Computed values

substitutional chlorine impurity (Cl_O) in low-density (4.75 g cm⁻³) amorphous InGaZnO4, at an O site originally bonded to Ga at 1.80 Å, Zn at 1.91 Å, Zn at 2.10 Å by HSE (remark: a learned potential made the glass; not checked against measurements; one site in one model) → Fermi level, counted upwards from the conduction band minimum, at which the ion takes two electrons and parts into a neutral O vacancy and a distant ion (charge +1) 0.14 eV
substitutional fluorine impurity (F_O) in an amorphous oxide of In and Ga in the atomic ratio 2:1, at an O site originally bonded to Ga at 1.85 Å, In at 2.17 Å, In at 2.18 Å, Ga at 2.23 Å by r²SCAN (remark: a learned potential made the glass; not checked against measurements; one site in one model) → Fermi level, counted upwards from the conduction band minimum, at which the ion takes two electrons and parts into a neutral O vacancy and a distant ion (charge +1) 0.96 eV
fluorine-on-oxygen substitutional defect in amorphous indium-gallium-zinc oxide (In:Ga:Zn molar ratio of 4:2:3), at an O site originally bonded to Ga at 1.80 Å, Zn at 1.89 Å, In at 2.14 Å by r²SCAN (remark: a learned potential made the glass; not checked against measurements; one site in one model) → Fermi level, counted upwards from the conduction band minimum, at which the ion takes two electrons and parts into a neutral O vacancy and a distant ion (charge +1) 0.71 eV
substitutional chlorine impurity (Cl_O) in an amorphous oxide of In and Ga in the atomic ratio 1:5, at an O site originally bonded to Ga at 1.89 Å, Ga at 1.93 Å, Ga at 2.06 Å, Ga at 2.28 Å by r²SCAN (remark: a learned potential made the glass; not checked against measurements; one site in one model; includes a lasting rearrangement of the glass; a lower form of another sort isn't counted) → Fermi level, counted upwards from the conduction band minimum, at which the ion takes two electrons and parts into a neutral O vacancy and a distant ion (charge +1) 0.21 eV
chlorine-on-oxygen substitutional defect in amorphous indium-gallium-zinc oxide (In:Ga:Zn molar ratio of 1:1:2), at an O site originally bonded to Zn at 1.97 Å, In at 2.12 Å, In at 2.17 Å, In at 2.30 Å by HSE06 (relaxed in HSE06) (remark: a learned potential made the glass; not checked against measurements; one site in one model; includes a lasting rearrangement of the glass) → Fermi level, counted upwards from the conduction band minimum, at which the ion takes two electrons and parts into a neutral O vacancy and a distant ion (charge +1) 0.15 eV
substitutional fluorine impurity (F_O) in an amorphous oxide of In and Ga in the atomic ratio 3:1, at an O site originally bonded to Ga at 1.84 Å, Ga at 1.88 Å, In at 2.18 Å by r²SCAN (remark: a learned potential made the glass; not checked against measurements; one site in one model) → Fermi level, counted upwards from the conduction band minimum, at which the ion takes two electrons and parts into a neutral O vacancy and a distant ion (charge +1) 0.95 eV
fluorine-on-oxygen substitutional defect in amorphous indium-gallium-zinc oxide (In:Ga:Zn molar ratio of 3:1:2), at an O site originally bonded to In at 2.09 Å, In at 2.10 Å, In at 2.15 Å by DD-PBE0 (remark: a learned potential made the glass; not checked against measurements; one site in one model) → Fermi level, counted upwards from the conduction band minimum, at which the ion takes two electrons and parts into a neutral O vacancy and a distant ion (charge +1) 0.45 eV
substitutional chlorine impurity (Cl_O) in an amorphous oxide of In and Zn in the atomic ratio 1:2, at an O site originally bonded to Zn at 1.92 Å, Zn at 1.99 Å, Zn at 2.08 Å, In at 2.10 Å by DD-PBE0 (remark: a learned potential made the glass; not checked against measurements; one site in one model) → Fermi level, counted upwards from the conduction band minimum, at which the ion takes two electrons and parts into a neutral O vacancy and a distant ion (charge +1) 0.28 eV
fluorine-on-oxygen substitutional defect in amorphous indium-gallium-zinc oxide (In:Ga:Zn molar ratio of 3:2:1), at an O site originally bonded to Ga at 1.98 Å, Ga at 2.11 Å, In at 2.12 Å, In at 2.19 Å by DD-PBE0 (remark: a learned potential made the glass; not checked against measurements; one site in one model) → Fermi level, counted upwards from the conduction band minimum, at which the ion takes two electrons and parts into a neutral O vacancy and a distant ion (charge +1) 0.22 eV
fluorine-on-oxygen substitutional defect in amorphous indium-gallium-zinc oxide (In:Ga:Zn molar ratio of 2:1:1), at an O site originally bonded to Zn at 1.91 Å, Zn at 1.95 Å, In at 2.18 Å, In at 2.28 Å by r²SCAN (remark: a learned potential made the glass; not checked against measurements; one site in one model) → Fermi level, counted upwards from the conduction band minimum, at which the ion takes two electrons and parts into a neutral O vacancy and a distant ion (charge +1) 0.93 eV
substitutional chlorine impurity (Cl_O) in an amorphous oxide of In and Ga in the atomic ratio 1:1, at an O site originally bonded to Ga at 1.85 Å, Ga at 1.88 Å, Ga at 2.04 Å by r²SCAN (remark: a learned potential made the glass; not checked against measurements; one site in one model) → Fermi level, counted upwards from the conduction band minimum, at which the ion takes two electrons and parts into a neutral O vacancy and a distant ion (charge +1) 0.79 eV
substitutional fluorine impurity (F_O) in an amorphous oxide of Ga and Zn in the atomic ratio 1:1, at an O site originally bonded to Ga at 1.84 Å, Ga at 1.89 Å, Zn at 1.91 Å by r²SCAN (remark: a learned potential made the glass; not checked against measurements; one site in one model; includes a lasting rearrangement of the glass) → Fermi level, counted upwards from the conduction band minimum, at which the ion takes two electrons and parts into a neutral O vacancy and a distant ion (charge +1) 0.27 eV
fluorine-on-oxygen substitutional defect in amorphous indium-gallium-zinc oxide (In:Ga:Zn molar ratio of 1:1:4), at an O site originally bonded to Zn at 1.91 Å, Zn at 1.95 Å, Zn at 1.96 Å, In at 2.18 Å by r²SCAN (remark: a learned potential made the glass; not checked against measurements; one site in one model) → Fermi level, counted upwards from the conduction band minimum, at which the ion takes two electrons and parts into a neutral O vacancy and a distant ion (charge +1) 0.90 eV
fluorine-on-oxygen substitutional defect in amorphous indium-gallium-zinc oxide (In:Ga:Zn molar ratio of 5:1:3), at an O site originally bonded to Ga at 1.85 Å, Zn at 1.94 Å, Zn at 1.95 Å by HSE (remark: a learned potential made the glass; not checked against measurements; one site in one model; a lower form exists) → Fermi level, counted upwards from the conduction band minimum, at which the ion takes two electrons and parts into a neutral O vacancy and a distant ion (charge +1) 1.09 eV
fluorine-on-oxygen substitutional defect in amorphous indium-gallium-zinc oxide (In:Ga:Zn molar ratio of 2:1:3), at an O site originally bonded to In at 2.05 Å, Zn at 2.16 Å, In at 2.28 Å, In at 2.29 Å by HSE (remark: a learned potential made the glass; not checked against measurements; one site in one model) → Fermi level, counted upwards from the conduction band minimum, at which the ion takes two electrons and parts into a neutral O vacancy and a distant ion (charge +1) 0.77 eV
substitutional chlorine impurity (Cl_O) in an amorphous oxide of Ga and Zn in the atomic ratio 2:1, at an O site originally bonded to Ga at 1.86 Å, Ga at 1.92 Å, Ga at 2.02 Å by DD-PBE0 (remark: a learned potential made the glass; not checked against measurements; one site in one model) → Fermi level, counted upwards from the conduction band minimum, at which the ion takes two electrons and parts into a neutral O vacancy and a distant ion (charge +1) 0.17 eV
chlorine substituting for oxygen in amorphous In2O3, at an O site originally bonded to In at 2.06 Å, In at 2.13 Å, In at 2.21 Å, In at 2.44 Å by HISS (remark: a learned potential made the glass; not checked against measurements; one site in one model) → Fermi level, counted upwards from the conduction band minimum, at which the ion takes two electrons and parts into a neutral O vacancy and a distant ion (charge +1) 0.57 eV
substitutional fluorine impurity (F_O) in an amorphous oxide of In and Zn in the atomic ratio 1:5, at an O site originally bonded to Zn at 1.95 Å, Zn at 1.96 Å, Zn at 1.96 Å, Zn at 2.01 Å by HISS (remark: a learned potential made the glass; not checked against measurements; one site in one model) → Fermi level, counted upwards from the conduction band minimum, at which the ion takes two electrons and parts into a neutral O vacancy and a distant ion (charge +1) 0.30 eV
F on O's site in amorphous In-Zn oxide (In:Zn = 5:1), at an O site originally bonded to Zn at 2.07 Å, In at 2.16 Å, In at 2.19 Å, In at 2.33 Å by HSE (remark: a learned potential made the glass; not checked against measurements; one site in one model; includes a lasting rearrangement of the glass) → Fermi level, counted upwards from the conduction band minimum, at which the ion takes two electrons and parts into a neutral O vacancy and a distant ion (charge +1) 1.44 eV
substitutional chlorine impurity (Cl_O) in an amorphous oxide of Ga and Zn in the atomic ratio 1:5, mean over sites by DD-PBE0 (remark: a learned potential made the glass; not checked against measurements) → Fermi level, counted upwards from the conduction band minimum, at which the ion takes two electrons and parts into a neutral O vacancy and a distant ion (charge +1) -0.26 eV
fluorine-on-oxygen substitutional defect in amorphous indium-gallium-zinc oxide (In:Ga:Zn molar ratio of 2:3:1), at an O site originally bonded to Ga at 1.95 Å, Ga at 2.12 Å, In at 2.13 Å, In at 2.30 Å by HISS (remark: a learned potential made the glass; not checked against measurements; one site in one model) → Fermi level, counted upwards from the conduction band minimum, at which the ion takes two electrons and parts into a neutral O vacancy and a distant ion (charge +1) 0.49 eV
fluorine-on-oxygen substitutional defect in amorphous indium-gallium-zinc oxide (In:Ga:Zn molar ratio of 10:1:1), at an O site originally bonded to In at 2.09 Å, In at 2.15 Å, In at 2.18 Å by r²SCAN (remark: a learned potential made the glass; not checked against measurements; one site in one model) → Fermi level, counted upwards from the conduction band minimum, at which the ion takes two electrons and parts into a neutral O vacancy and a distant ion (charge +1) 1.01 eV
fluorine-on-oxygen substitutional defect in amorphous indium-gallium-zinc oxide (In:Ga:Zn molar ratio of 1:2:1), at an O site originally bonded to Ga at 1.84 Å, Ga at 1.87 Å, Zn at 2.33 Å by HSE (remark: a learned potential made the glass; not checked against measurements; one site in one model) → Fermi level, counted upwards from the conduction band minimum, at which the ion takes two electrons and parts into a neutral O vacancy and a distant ion (charge +1) 0.57 eV